Calculated properties

Calculations on ScNi (space group Pm-3m, no. 221) with r²SCAN+rVV10 yield a density of 5.58 g/cm³, an energy above competing phases of -49 meV/atom, a cohesive energy of 5.02 eV/atom and a states at Fermi level of 0.65 per eV per atom.

With DFT-r2SCAN, we obtain for InSb2 (space group P-3m1, no. 164) a density of 6.85 g/cm³, an energy above competing phases of 177 meV/atom, a cohesive energy of 2.49 eV/atom and a states at Fermi level of 0.53 per eV per atom.

Calculations on Mg4VO5 (space group C2/m, no. 12) with r²SCAN+U yield a density of 4.00 g/cm³ and an energy above competing phases of 4 meV/atom.

With DFT-r2SCAN, we obtain for LaSiAsPH (space group Pca2_1, no. 29) a density of 4.62 g/cm³, an energy above competing phases of 21 meV/atom and a cohesive energy of 4.23 eV/atom.

With r²SCAN+U, we obtain for MoO3 (space group Pna21) a density of 4.33 g/cm³ and an energy above competing phases of 7 meV/atom. Measurements on MoO3 (Pnma) find a density of 4.69 g/cm³ (298 K).

With r²SCAN+U, we obtain for CrSnRuO6 (space group P4_2nm, no. 102) a density of 6.22 g/cm³ and an energy above competing phases of 39 meV/atom.

Calculations on Au3NbTe3Se (space group R3m, no. 160) with r²SCAN+rVV10 yield a density of 9.02 g/cm³, a cohesive energy of 3.42 eV/atom and a states at Fermi level of 0.433 per eV per atom.

With DFT-r2SCAN, we obtain for monocalcium aluminate-II a density of 3.00 g/cm³, an energy above competing phases of 10 meV/atom and a cohesive energy of 6.26 eV/atom. In the lab, it shows a density of 2.981 g/cm³ (298 K).

Calculations on Zr3Nb2MoC6 (space group R3m, no. 160) with DFT-r2SCAN yield a density of 7.32 g/cm³, an energy above competing phases of 21 meV/atom, a cohesive energy of 7.50 eV/atom and a states at Fermi level of 0.32 per eV per atom.

With DFT-r2SCAN, we obtain for ZnZrTa2O8 (space group P-1, no. 2) a density of 8.42 g/cm³ and a cohesive energy of 6.78 eV/atom.

With DFT-r2SCAN, we obtain for Sc6Ag5 (space group Immm, no. 71) a density of 5.81 g/cm³, an energy above competing phases of 85 meV/atom, a cohesive energy of 3.66 eV/atom and a states at Fermi level of 0.76 per eV per atom.

With DFT-r2SCAN, we obtain for Zr6NbS8 (space group P-6m2, no. 187) a density of 5.35 g/cm³, a cohesive energy of 5.98 eV/atom and a states at Fermi level of 0.312 per eV per atom.

Calculations on La4MgW8O27 (space group P-3c1) with r²SCANh yield a density of 7.87 g/cm³ and an energy above competing phases of 82 meV/atom.

With DFT-r2SCAN, we obtain for Sn2PSe (space group R-3m, no. 166) a density of 6.01 g/cm³, an energy above competing phases of 87 meV/atom, a cohesive energy of 3.26 eV/atom and a states at Fermi level of 0.46 per eV per atom.

Calculations on TlAgO2 (space group P6_3/mmc, no. 194) with r²SCAN+rVV10 yield a density of 8.91 g/cm³, an energy above competing phases of 4 meV/atom, a cohesive energy of 3.39 eV/atom and a states at Fermi level of 0.13 per eV per atom.

Calculations on CaScAsSe (space group R3m, no. 160) with DFT-r2SCAN yield a density of 4.25 g/cm³, an energy above competing phases of 108 meV/atom and a cohesive energy of 4.73 eV/atom.

With DFT-PBEsol, we obtain for LaRu2Be6 (space group Cmmm, no. 65) a density of 5.83 g/cm³, an energy above competing phases of 195 meV/atom and a states at Fermi level of 0.45 per eV per atom.

Calculations on LiCuO2 (space group Pmmm, no. 47) with r²SCAN+U yield a density of 3.07 g/cm³ and an energy above competing phases of 71 meV/atom.

With r²SCAN+D4, we obtain for Y2HfC2 (space group P-3m1, no. 164) a density of 6.93 g/cm³ and a states at Fermi level of 0.242 per eV per atom.

Calculations on ScHf3C4 (space group Pm-3m, no. 221) with DFT-r2SCAN yield a density of 10.43 g/cm³, an energy above competing phases of 52 meV/atom, a cohesive energy of 7.64 eV/atom and a states at Fermi level of 0.27 per eV per atom.

With DFT-r2SCAN, we obtain for Li3Pt2In3 (space group P-4m2, no. 115) a density of 9.36 g/cm³, an energy above competing phases of 9 meV/atom, a cohesive energy of 3.54 eV/atom and a states at Fermi level of 0.29 per eV per atom.

With DFT-r2SCAN, we obtain for AlBO3 (aluminum orthoborate) (space group Cmcm, no. 63) a density of 3.43 g/cm³, an energy above competing phases of 50 meV/atom and a cohesive energy of 6.57 eV/atom.

Calculations on Pb2TiSnO6 (space group P4mm, no. 99) with DFT-r2SCAN yield a density of 8.48 g/cm³, an energy above competing phases of 35 meV/atom and a cohesive energy of 5.12 eV/atom.

Calculations on Na3CaLaN (space group P3m1, no. 156) with vdW-DF-cx yield a density of 2.43 g/cm³, an energy above competing phases of 66 meV/atom and a states at Fermi level of 0.77 per eV per atom.

With r²SCAN+rVV10, we obtain for Rb2PbCdBr4Cl2 (space group P2_1/c, no. 14) a density of 4.47 g/cm³, an energy above competing phases of 21 meV/atom and a cohesive energy of 3.03 eV/atom.

With DFT-r2SCAN, we obtain for Sc5O4N (space group R-3m, no. 166) a density of 4.55 g/cm³, an energy above competing phases of 60 meV/atom, a cohesive energy of 6.60 eV/atom and a states at Fermi level of 0.38 per eV per atom.

Calculations on Co6C9Te8 (space group P-3m1, no. 164) with DFT-r2SCAN yield a density of 6.31 g/cm³, an energy above competing phases of 80 meV/atom, a cohesive energy of 5.01 eV/atom and a states at Fermi level of 0.28 per eV per atom.

Calculations on AlSbSe (space group Pm) with r²SCAN+rVV10 yield a density of 4.29 g/cm³, an energy above competing phases of 51 meV/atom and a cohesive energy of 3.64 eV/atom.

With r²SCAN+U+rVV10, we obtain for Cu(CO)(HF)(BF4) (space group P2_1/m, no. 11) a density of 2.72 g/cm³ and an energy above competing phases of 96 meV/atom.

Calculations on Ca2HBr2F (space group P-4m2, no. 115) with r²SCAN+rVV10 yield a density of 3.68 g/cm³, an energy above competing phases of 7 meV/atom and a cohesive energy of 4.20 eV/atom.

Calculations on ThSn2N (space group P4/nmm) with r²SCAN+rVV10 yield a density of 8.55 g/cm³, an energy above competing phases of 27 meV/atom, a cohesive energy of 5.55 eV/atom and a states at Fermi level of 0.25 per eV per atom.

With DFT-r2SCAN, we obtain for FeZn3 (space group P6_3/mmc, no. 194) a density of 7.93 g/cm³, an energy above competing phases of 53 meV/atom, a cohesive energy of 2.24 eV/atom and a states at Fermi level of 0.34 per eV per atom.